Computed values

Task: estimate the DD-RSH-CAM+SOC result for BaMg2Bi2O8 (space group R-3).
Answer: computed VBM–CBM gap 3.81 eV

Q: What does DFT-PBEsol give for PtPd2 (space group Cmcm) (-4.5% uniaxial strain along [001], other dimensions held)?
A: The computed VBM–CBM gap is 0.00 eV.

Q: What does SCAN give for NiAs-type AlAs (space group #194) (+2% uniaxial strain along [0001], other dimensions held)?
A: The computed VBM–CBM gap is 0.00 eV.
Experiment gives unstrained AlAs (F-43m) a band gap of 2.16 eV (298 K).

Task: estimate the HSE12s result for BaLaO (space group P4/nmm).
Answer: computed VBM–CBM gap 0.00 eV

Task: estimate the mBEEF result for Cs2Sn2Cl5I (space group #38) (-2% biaxial strain in the (001) plane).
Answer: computed VBM–CBM gap 1.30 eV

Task: estimate the r2SCAN+rVV10 result for AsSe (space group #166).
Answer: computed VBM–CBM gap 0.00 eV
As measured, AsSe (amorphous) has an optical gap of 1.55 eV (298 K, glass; edge at 15% transmission, 0.178 cm thick (absorption about 8 cm-1), optical transmission).

Q: What does DFT-HSE06 give for ordered GeS1.5Se0.5 (space group #6) (-1% biaxial strain in the (100) plane)?
A: The computed VBM–CBM gap is 0.76 eV.

Q: What does DFT-HSE06 give for BaCaAu2Zn2 (space group #164)?
A: The computed VBM–CBM gap is 0.00 eV.